First-principles data

crystal  symmetry  functional  result
Mo4Fe2N  Fd-3m  DFT (r2SCAN)  electrons per atom (filled shells, Mo 4d) 5.1; band centre from the Fermi level (filled shells, Mo 4d) -2.97 eV; electrons per atom (filled shells, Fe 3d) 6.6; band centre from the Fermi level (filled shells, Fe 3d) -2.99 eV; electrons per atom (filled shells, N 2p) 4.0; band centre from the Fermi level (filled shells, N 2p) -6.55 eV
triclinic Ge12Si17P3  P1  DFT (r2SCAN)  electrons per atom (filled shells, Ge 4s) 1.3; band centre from the Fermi level (filled shells, Ge 4s) -10.28 eV; electrons per atom (filled shells, Ge 4p) 2.7; band centre from the Fermi level (filled shells, Ge 4p) -4.76 eV; electrons per atom (filled shells, Si 3p) 2.7; band centre from the Fermi level (filled shells, Si 3p) -4.97 eV
tetragonal YFe2Ge2  I4/mmm  DFT (r2SCAN)  electrons per atom (filled shells, Ge 4p) 3.2; band centre from the Fermi level (filled shells, Ge 4p) -3.42 eV
triclinic ScZrMn17  P1  DFT (r2SCAN)  electrons per atom (filled shells, Sc 3d) 1.9; band centre from the Fermi level (filled shells, Sc 3d) -1.71 eV; electrons per atom (filled shells, Zr 4d) 3.3; band centre from the Fermi level (filled shells, Zr 4d) -1.79 eV; electrons per atom (filled shells, Mn 3d) 5.6; band centre from the Fermi level (filled shells, Mn 3d) -3.25 eV
orthorhombic TlMnAlF6  Imma  r²SCAN+U  electrons per atom (filled shells, Tl 6s) 1.9; band centre from the valence band top (filled shells, Tl 6s) -3.66 eV; electrons per atom (filled shells, Tl 6p) 0.3; band centre from the valence band top (filled shells, Tl 6p) -4.60 eV; electrons per atom (filled shells, Mn 3d) 5.1; band centre from the valence band top (filled shells, Mn 3d) -1.64 eV
AgTeSe2  Pmn21  r²SCAN+rVV10  electrons per atom (filled shells, Ag 4d) 9.8; band centre from the Fermi level (filled shells, Ag 4d) -3.53 eV; electrons per atom (filled shells, Te 5s) 1.9; band centre from the Fermi level (filled shells, Te 5s) -11.57 eV; electrons per atom (filled shells, Te 5p) 3.6; band centre from the Fermi level (filled shells, Te 5p) -3.62 eV
tetragonal La4Pd2O  I4/mmm  DFT (r2SCAN)  electrons per atom (filled shells, La 5d) 2.0; band centre from the Fermi level (filled shells, La 5d) -1.76 eV; electrons per atom (filled shells, La 4f) 0.2; band centre from the Fermi level (filled shells, La 4f) -2.47 eV; electrons per atom (filled shells, Pd 4d) 9.2; band centre from the Fermi level (filled shells, Pd 4d) -3.34 eV
monoclinic C14H19NO  P2_1  r²SCAN+rVV10  electrons per atom (filled shells, N 2p) 3.6; band centre from the valence band top (filled shells, N 2p) -3.02 eV
tetragonal RbRh2BiSb  I4mm  r²SCAN+rVV10  electrons per atom (filled shells, Rb 4p) 6.0; band centre from the Fermi level (filled shells, Rb 4p) -12.76 eV; electrons per atom (filled shells, Rh 4d) 8.4; band centre from the Fermi level (filled shells, Rh 4d) -2.88 eV; electrons per atom (filled shells, Bi 6s) 1.7; band centre from the Fermi level (filled shells, Bi 6s) -11.60 eV
Zr4Ti2In3C3  C2/c  DFT (r2SCAN)  electrons per atom (filled shells, Zr 4d) 2.9; band centre from the Fermi level (filled shells, Zr 4d) -2.46 eV; electrons per atom (filled shells, Ti 3d) 2.7; band centre from the Fermi level (filled shells, Ti 3d) -2.03 eV; electrons per atom (filled shells, In 5s) 1.2; band centre from the Fermi level (filled shells, In 5s) -5.29 eV
ScMnB4  Pbam  DFT (r2SCAN)  electrons per atom (filled shells, Sc 3d) 1.8; band centre from the Fermi level (filled shells, Sc 3d) -3.58 eV; electrons per atom (filled shells, Mn 3d) 5.7; band centre from the Fermi level (filled shells, Mn 3d) -2.87 eV; electrons per atom (filled shells, B 2p) 2.6; band centre from the Fermi level (filled shells, B 2p) -5.03 eV
orthorhombic ordered W0.25Mo0.75Cr  Pmmm  DFT (r2SCAN)  electrons per atom (filled shells, W 5d) 4.9; band centre from the Fermi level (filled shells, W 5d) -3.11 eV; electrons per atom (filled shells, Mo 4d) 5.2; band centre from the Fermi level (filled shells, Mo 4d) -3.01 eV; electrons per atom (filled shells, Cr 3d) 5.1; band centre from the Fermi level (filled shells, Cr 3d) -2.34 eV
tetragonal Sr2Mn3Sb2O2  I4/mmm  DFT (r2SCAN)  electrons per atom (filled shells, O 2p) 5.3; band centre from the Fermi level (filled shells, O 2p) -4.60 eV
monoclinic Cs3ScU2Se6  C2/m  r²SCAN+rVV10  electrons per atom (filled shells, Cs 5p) 6.0; band centre from the Fermi level (filled shells, Cs 5p) -10.24 eV; electrons per atom (filled shells, Sc 3d) 1.6; electrons per atom (filled shells, U 6d) 2.0; electrons per atom (filled shells, U 5f) 3.1; band centre from the Fermi level (filled shells, U 5f) -0.44 eV
triclinic Ag3CuS2  P1  DFT (r2SCAN)  electrons per atom (filled shells, Ag 4d) 9.8; band centre from the valence band top (filled shells, Ag 4d) -3.85 eV; electrons per atom (filled shells, Cu 3d) 9.7; band centre from the valence band top (filled shells, Cu 3d) -2.21 eV; electrons per atom (filled shells, S 3p) 4.9; band centre from the valence band top (filled shells, S 3p) -3.56 eV
trigonal LiAsTeO6  P-31c  DFT (r2SCAN)  electrons per atom (filled shells, Te 5p) 1.3; band centre from the valence band top (filled shells, Te 5p) -5.10 eV; electrons per atom (filled shells, O 2p) 4.9; band centre from the valence band top (filled shells, O 2p) -2.28 eV
tetragonal Cu2Au6Zn  P4_2/mnm  DFT (r2SCAN)  electrons per atom (filled shells, Cu 3d) 9.8; band centre from the Fermi level (filled shells, Cu 3d) -2.49 eV; electrons per atom (filled shells, Au 5d) 9.8; band centre from the Fermi level (filled shells, Au 5d) -4.69 eV; electrons per atom (filled shells, Zn 3d) 10; band centre from the Fermi level (filled shells, Zn 3d) -7.80 eV
orthorhombic V5Cr6Al  Immm  DFT (r2SCAN)  electrons per atom (filled shells, V 3d) 3.9; band centre from the Fermi level (filled shells, V 3d) -1.52 eV; electrons per atom (filled shells, Cr 3d) 5.2; band centre from the Fermi level (filled shells, Cr 3d) -1.67 eV; electrons per atom (filled shells, Al 3p) 2.6; band centre from the Fermi level (filled shells, Al 3p) -2.80 eV
monoclinic Ba3AuZn  P2_1/m  DFT (r2SCAN)  electrons per atom (filled shells, Ba 5p) 6.0; band centre from the Fermi level (filled shells, Ba 5p) -14.55 eV; electrons per atom (filled shells, Au 5d) 9.9; band centre from the Fermi level (filled shells, Au 5d) -4.65 eV; electrons per atom (filled shells, Zn 3d) 10; band centre from the Fermi level (filled shells, Zn 3d) -7.42 eV
orthorhombic CsTbHgSe3  Cmcm  r²SCAN+rVV10  electrons per atom (filled shells, Cs 5p) 6.0; band centre from the valence band top (filled shells, Cs 5p) -8.12 eV; electrons per atom (filled shells, Tb 5d) 1.9; electrons per atom (filled shells, Hg 5d) 9.9; band centre from the valence band top (filled shells, Hg 5d) -6.73 eV; electrons per atom (filled shells, Se 4p) 4.9
BaHgSnS4  Pnn2  r²SCAN+rVV10  electrons per atom (filled shells, Ba 5p) 6.0; band centre from the valence band top (filled shells, Ba 5p) -11.82 eV; electrons per atom (filled shells, Hg 5d) 9.9; band centre from the valence band top (filled shells, Hg 5d) -6.15 eV; electrons per atom (filled shells, Sn 5s) 1.2; band centre from the valence band top (filled shells, Sn 5s) -8.14 eV
monoclinic RaCuOsO5  C2/c  r²SCAN+U  electrons per atom (filled shells, Cu 3d) 9.6; band centre from the Fermi level (filled shells, Cu 3d) -2.30 eV; electrons per atom (filled shells, Os 5d) 5.0; band centre from the Fermi level (filled shells, Os 5d) -5.95 eV; electrons per atom (filled shells, O 2p) 5.0; band centre from the Fermi level (filled shells, O 2p) -4.10 eV
CaCu2F12  P-4m2  r²SCAN+rVV10  electrons per atom (filled shells, Cu 3d) 8.4; band centre from the valence band top (filled shells, Cu 3d) -4.99 eV; electrons per atom (filled shells, F 2p) 5.4; band centre from the valence band top (filled shells, F 2p) -1.69 eV
monoclinic Zr2RhIrBi2  Pm  DFT (r2SCAN)  electrons per atom (filled shells, Bi 6s) 1.6; band centre from the valence band top (filled shells, Bi 6s) -11.46 eV; electrons per atom (filled shells, Bi 6p) 3.5; band centre from the valence band top (filled shells, Bi 6p) -3.27 eV
triclinic C17H15NO3  P-1  r²SCAN+rVV10  electrons per atom (filled shells, N 2p) 3.7; band centre from the valence band top (filled shells, N 2p) -5.54 eV
tetragonal Rb2KHg2Cl7  I4/mmm  r²SCAN+rVV10  electrons per atom (filled shells, Rb 4p) 6.0; band centre from the valence band top (filled shells, Rb 4p) -9.61 eV; electrons per atom (filled shells, K 3p) 6.0; band centre from the valence band top (filled shells, K 3p) -12.54 eV; electrons per atom (filled shells, Hg 5d) 10; band centre from the valence band top (filled shells, Hg 5d) -5.73 eV
cubic Ni3Al15Ge4  Im-3m  DFT (r2SCAN)  electrons per atom (filled shells, Ge 4p) 2.9; band centre from the Fermi level (filled shells, Ge 4p) -3.20 eV
tetragonal TiMnNi2Ir2Al2  P-4m2  DFT (r2SCAN)  electrons per atom (filled shells, Ir 5d) 8.1; band centre from the Fermi level (filled shells, Ir 5d) -3.75 eV; electrons per atom (filled shells, Al 3p) 2.5; band centre from the Fermi level (filled shells, Al 3p) -4.30 eV
tetragonal K4TlPu3O12  I4/m  r²SCAN+U  electrons per atom (filled shells, K 3p) 6.0; band centre from the valence band top (filled shells, K 3p) -12.48 eV; electrons per atom (filled shells, Tl 6s) 1.7; band centre from the valence band top (filled shells, Tl 6s) -2.94 eV; electrons per atom (filled shells, Tl 6p) 0.5; band centre from the valence band top (filled shells, Tl 6p) -4.03 eV
hexagonal ZrMnAs  P-62m  DFT (r2SCAN)  electrons per atom (filled shells, As 4p) 3.8; band centre from the Fermi level (filled shells, As 4p) -4.67 eV
Cu4(NH3)(CN2)2  P63mc  DFT (r2SCAN)  electrons per atom (filled shells, Cu 3d) 9.7; band centre from the valence band top (filled shells, Cu 3d) -2.08 eV; electrons per atom (filled shells, C 2p) 2.0; band centre from the valence band top (filled shells, C 2p) -6.10 eV; electrons per atom (filled shells, N 2p) 4.1; band centre from the valence band top (filled shells, N 2p) -6.04 eV
monoclinic TlAgMnBr4  P2_1/m  r²SCAN+U+rVV10  electrons per atom (filled shells, Tl 6s) 2.0; band centre from the valence band top (filled shells, Tl 6s) -3.85 eV; electrons per atom (filled shells, Tl 6p) 0.8; electrons per atom (filled shells, Ag 4d) 9.9; band centre from the valence band top (filled shells, Ag 4d) -2.16 eV; electrons per atom (filled shells, Mn 3d) 5.2